At the scalar-relativistic PBE0 level, an isolated pair of neutral Cu and La atoms (lowest electronic state found, relative to the separate atoms) (remark: not checked against measurements) shows an interaction energy ΔE_int at 0.3 Å of 9712.8 eV, an interaction energy ΔE_int at 0.35 Å of 6533.6 eV, an interaction energy ΔE_int at 0.4 Å of 4558.4 eV, an interaction energy ΔE_int at 0.45 Å of 3190.9 eV, an interaction energy ΔE_int at 0.5 Å of 2281.6 eV and an interaction energy ΔE_int at 0.6 Å of 1256.9 eV. At the BEEF-vdW on rev-vdW-DF2 geometries level, an ordered monolayer of the carboxylic acid C12H24O3 (R-COOH → RCOO* + ½ H2, R = 11-hydroxyundecyl) on pristine Mo(110) (4.09 molecules per square nanometre, with 2 in the computational cell) (remark: not checked against measurements; a carboxylate has bent over, and binds through its carbon too) shows a grafting energy per molecule from the vapour onto the ungrafted surface (favourable when negative) of -2.41 eV. At the PBE0-D3(BJ)/SMD//B3LYP-D4 level, the aqueous cleavage of the Ga-P bond of GaCl2(H2O)-PH2 (a cluster model of GaP) by water (3 further explicit waters, in pure water, hydrolysis) (remark: this method missed its lab check; in ωB97M-V/SMD it lies below a neighboring minimum, so is no barrier from that side; includes the metal's uptake of water; the metal may hold too few waters) shows a Gibbs free energy of TS2 (Ga–P bond cleavage) relative to the separated reactants at 25 °C of 16.9 kJ mol⁻¹. At the ωB97M-V//r²SCAN+rVV10 level, the reaction O-H* + Hf(NO3)4 → O-Hf(NO3)3* + HNO3 on amorphous Al2O3 with 7.2 OH per nm² (1.11 nm² cell) (remark: not checked against measurements; one patch of a glass that a learned potential made; other bonds change too; the slab has a lower form) shows an energy change of reaction from isolated reactants to adsorbed products of -1.37 eV, a ΔE_rxn (separated reactants → separated products) of -0.69 eV and a product desorption energy of 0.69 eV. According to r2SCAN, an O atom (bonded to 3 In and 1 Zn; 3.32 Å from the defect) at an O vacancy holding one H (charge +1; as H on metal; the missing O was bonded to 2 In and 2 Zn; nearest metals Zn at 2.0 Å, In at 2.1 Å, In at 2.4 Å, Zn at 2.6 Å and Zn at 3.1 Å) in amorphous In-Ga-Zn oxide (In:Ga:Zn = 3:1:1) (remark: not checked against measurements; a learned potential made the glass; without the cell's charged background, about 0.2 eV higher per unit of positive charge; with the core hole its sign may differ) has an initial-state O 1s core-level binding energy shift relative to the O average in the defect-free film of -0.14 eV and an O 1s binding energy shift in the initial-state approximation, relative to the same atom without the defect of 0.05 eV. According to HSE06 on r²SCAN+rVV10 geometries, Al₀.₇₅Sc₀.₂₅N constrained to the flat-layered hexagonal structure and containing 18.8% Be on a cation basis plus compensating V_N on 6.25% of the N sublattice (fully relaxed, single Al₂₇Sc₁₂Be₉N₄₅ SQS) (remark: not checked against measurements) has a VBM relative to wurtzite, aligned at the anions of 0.72 eV and a CBM offset from the wurtzite phase with alignment at the anions of 0.28 eV. At the ωB97M-V/SMD//B3LYP-D4 level, the first transition state in the aqueous cleavage of the Ge-Ge bond of GeH(GeH3)(OH)-GeH3 (a cluster model of germanium) by water (3 further explicit waters, in pure water, direct path with no adduct; at this point: Ge-O forms and Ge-Ge breaks) shows a Ge–Ge(leaving group) Wiberg bond index of 0.06, a net atomic charge of the germanium centre from intrinsic atomic orbitals of 1.01 e, an IAO charge on the leaving Ge of -0.41 e and a Wiberg index for the partially formed Ge-O bond of 0.60. According to harmonic transition-state theory on rev-vdW-DF2, the reaction Al(C2H5)3Cl* → Al(C2H5)3* + Cl* on Al-terminated Al3Ta(110) (remark: this method missed its lab check on barriers; the barrier may be too low, as DFT didn't follow the whole path) has a log10(k1/s⁻¹), forward step, T = 200 °C of 8.2, a log10(k1/s⁻¹), forward step, T = 300 °C of 9.1, a log10(k1/s⁻¹), forward step, T = 400 °C of 9.7 and a log10 of the reverse rate coefficient in s⁻¹ per surface site at 300 °C, for unit coverages of the reacting species of 7.7. At the PBEsol ΔSCF on r²SCAN+rVV10 geometries level, a surface Zn atom (bonded to 3 O, and to N of the adsorbate; 1.6 Å below the adsorbate-free surface's top heavy atom; one of 2 alike) beside intact adsorbed N2H4 on bare non-crystalline InGaZnO₄ (adsorbed at an areal density of 0.86/nm²) (remark: its lab check passed, but had no case like this; one small patch, and a learned potential made the glass; its calibration, in a metal, may not carry over) shows a Zn 2p3/2 core ionization energy (relative to the vacuum level of the surface with no adsorbate, calibrated using one experimental peak) of 1027.44 eV. According to r2SCAN, the Al-P complex formed by replacing two Cu atoms with one Al and one P in copper (space group Fm-3m, #225) (108-site supercell, pair separation 2.71 Å, lattice-site separation 2.53 Å, 4 common host neighbors) has a V_rel(pair) − ΣV_rel(isolated defects) of 0.4 Å³, a largest displacement among the host lattice atoms of 0.04 Å, an Al Bader charge of 1.76 e, a d_min(Al-Cu) of 2.51 Å, a displacement of Al from the ideal lattice site of 0.06 Å and a P Bader charge of -0.68 e. At the r²SCAN-D4//ωB97X-D3(BJ) level, the gas-phase dissociative ionization e⁻ + Zn(allyl)Me → Zn(allyl) + CH3⁺ + 2 e⁻ (remark: not checked against measurements) shows a thermochemical onset at 0 K of 12.94 eV. According to TASK on r²SCAN geometries, SiGe (F-43m) with In on 3.7% of the Ge sites (8.7×10²⁰ cm⁻³) (ordered alloy, periodic array of neutral dopants, at the undoped r2SCAN lattice, no spin-orbit coupling) (remark: not checked against measurements) has a doping-induced valence band edge shift (aligned at the host cores) of 0.246 eV, a VBM spectral weight of 84 %, an In character at the top of the valence band of 8.6 %, a CBM energy of the doped crystal relative to the pristine CBM, after alignment at the host cores of 0.065 eV, a Bloch character retained by the conduction band edge of 97 % and an In contribution to the conduction band minimum of 1.3 %.